Simulation summary

At the r2SCAN level, the (10-11) surface plane of YbMg2Bi2 intermetallic [P-3m1] shows a non-dissociative H2 adsorption energy with the r2SCAN functional of -0.12 eV.
At the r2SCAN level, the (100) surface plane of MgZrZn2 intermetallic [P4/mmm] shows a non-dissociative H2 adsorption energy with the r2SCAN functional of -0.41 eV.